{"compound": "Cs4ScNp3S8", "space_group": "R-3m", "method": "r2SCAN+rVV10", "local magnetic moment on Sc [Bohr magnetons]": 0.06, "local magnetic moment on Np [Bohr magnetons]": 3.63}
{"compound": "Ti3Au2Ga", "space_group": "P4/mmm", "method": "r2SCAN", "local magnetic moment on Ga [Bohr magnetons]": -0.05}
{"compound": "monoclinic ordered Rb1.5Na0.5USe3", "space_group": "C2/m", "method": "r2SCAN+rVV10", "local magnetic moment on U [Bohr magnetons]": 2.06}
{"compound": "Fr2RbAmCl6", "space_group": "Fm-3m", "method": "r2SCAN+rVV10", "local magnetic moment on Am [Bohr magnetons]": 5.71}
{"compound": "tetragonal cobalt monoboride", "space_group": "I41/amd", "method": "r2SCAN", "local magnetic moment on Co [Bohr magnetons]": 0.34}
{"compound": "Ti4MnRu3", "space_group": "P4/mmm", "method": "r2SCAN", "local magnetic moment on Mn [Bohr magnetons]": 2.58}
{"compound": "rhombohedral K8CmO6", "space_group": "R-3", "method": "r2SCAN", "magnetic moment per Cm site [Bohr magnetons]": 5.95, "local magnetic moment on O [Bohr magnetons]": -0.07}
{"compound": "trigonal F6 Li1 Sr1 V1", "space_group": "P-31c", "method": "r2SCAN+U", "local magnetic moment on V [Bohr magnetons]": 1.54}
{"compound": "tetragonal Bi5 Si1 Y8", "space_group": "I-4", "method": "r2SCAN+rVV10", "local magnetic moment on Si [Bohr magnetons]": -0.08}
{"compound": "Y2Ni4RuGe3", "space_group": "P-4m2", "method": "r2SCAN", "local magnetic moment on Y [Bohr magnetons]": -0.03, "local magnetic moment on Ru [Bohr magnetons]": 1.15}
{"compound": "orthorhombic Eu2 Mn1 O7 Sb1", "space_group": "Imma", "method": "r2SCAN+U", "local magnetic moment on Mn [Bohr magnetons]": 3.25}
{"compound": "orthorhombic Ac1 Am3 N4", "space_group": "Cmmm", "method": "r2SCAN", "local magnetic moment on Ac [Bohr magnetons]": 0.06}
{"compound": "La9In3N2", "space_group": "P-3m1", "method": "r2SCAN", "local magnetic moment on N [Bohr magnetons]": 0.03}
{"compound": "tetragonal Hf2 Mn1 Zn1", "space_group": "P4/mmm", "method": "r2SCAN", "local magnetic moment on Hf [Bohr magnetons]": -0.38, "local magnetic moment on Mn [Bohr magnetons]": 3.20, "local magnetic moment on Zn [Bohr magnetons]": -0.04}
{"compound": "SrAg2InF8", "space_group": "P-1", "method": "r2SCAN", "local magnetic moment on Ag [Bohr magnetons]": 0.33}
{"compound": "monoclinic F2 Fe1 N1", "space_group": "C2/m", "method": "r2SCAN+U+rVV10", "local magnetic moment on Fe [Bohr magnetons]": 3.45}
{"compound": "Rb2BaNpS4", "space_group": "P2/m", "method": "r2SCAN+rVV10", "local magnetic moment on Np [Bohr magnetons]": 2.95}
{"compound": "orthorhombic Am1 Bi1 O7 Ru2", "space_group": "Imma", "method": "r2SCAN", "local magnetic moment on Am [Bohr magnetons]": 5.22}
{"compound": "Pu3TeCl7", "space_group": "P3m1", "method": "r2SCAN+rVV10", "local magnetic moment on Pu [Bohr magnetons]": 4.73, "local magnetic moment on Te [Bohr magnetons]": -0.11}
{"compound": "cubic Ca1 O6 Pt1 Ra2", "space_group": "Fm-3m", "method": "r2SCAN", "local magnetic moment on Pt [Bohr magnetons]": 0.60, "local magnetic moment on O [Bohr magnetons]": 0.18}
{"compound": "monoclinic Ni1 Sn2 Ti8", "space_group": "Cm", "method": "r2SCAN", "local magnetic moment on Ni [Bohr magnetons]": -0.04}
{"compound": "tetragonal Al2 Co1 Pt1", "space_group": "P4/mmm", "method": "r2SCAN", "local magnetic moment on Co [Bohr magnetons]": 1.02, "local magnetic moment on Pt [Bohr magnetons]": 0.05}
{"compound": "tetragonal Cu2 Sc3", "space_group": "P4/mbm", "method": "r2SCAN", "local magnetic moment on Cu [Bohr magnetons]": 0.04}
{"compound": "monoclinic Al1 Fe1 La2", "space_group": "Cm", "method": "r2SCAN", "local magnetic moment on Fe [Bohr magnetons]": 1.68, "local magnetic moment on Al [Bohr magnetons]": -0.06}